Calculated properties

When a neutral nickel-site vacancy (V(Ni)) in NiRu₃ (P-6m2) (under +1% of biaxial strain in the (0001) plane, 36-atom cell) is calculated with DFT (PBE), the average outward breathing displacement of the defect's nearest neighbours is -0.005 Å and the displacement d_max of the most displaced host atom is 0.023 Å.

We ran HSE06 hybrid DFT on bismuth-site antimony (Sb(Bi)) (site 2 of 3) in nevskite (BiSe) (16.7% Sb) and found that its theoretical ε(lowest unoccupied) − ε(highest occupied) is 0.121 eV.

We ran WC on a neutral titanium-site vacancy (V(Ti)) in TiAgSc₂N₄ (P-6m2) (32-atom cell) and found that its density of states within about 0.4 eV of the Fermi energy is 0.310 states/eV per atom.

We ran PBE+D3(BJ) on sulfur-site chlorine (Cl(S)) (site 6 of 6) in ordered W₀.₂₅Mo₀.₇₅S₂ (Cm) (4.17% Cl) and found that its lattice constant a is 10.91 Å, its unit-cell parameter b is 6.302 Å, its lattice parameter c is 6.275 Å, its average distance from the dopant site to its 3 nearest neighbors is 2.485 Å and its lattice volume change on a per-atom basis is 0.009 %.

We ran r2SCAN meta-GGA on hexagonal Na3Bi (P63/mmc) and found that its lattice constant a is 5.417 Å and its lattice parameter c is 9.620 Å. In experiments on it, a = 5.448, c = 9.655 Å (Na3As type).

When the (11-20) surface of AuInSn (R-3m) (9.3 Å film) is calculated with r2SCAN+SOC (remark: doubtful), the density of states within about 0.2 eV of the Fermi energy is 0.301 states/eV per atom.

We ran HSEsol on the (11-20) ordered In₀.₅Al₀.₅N surface (R-3m) (6.2 Å film) and found that its theoretical smallest direct gap is 0.356 eV. Experimentally, In0.5Al0.5N (alloy, wurtzite, P63mc) has an optical gap of 2.56 eV (film, sputtered on sapphire, degenerate n-type 10^20-10^21 cm-3, Burstein-Moss shifted).

We ran MACE-MPA-0 (machine-learned potential) on NbZrHf₂Pb₄O₁₂ (I4/mmm) and found that its E_f is -2.52 eV/atom.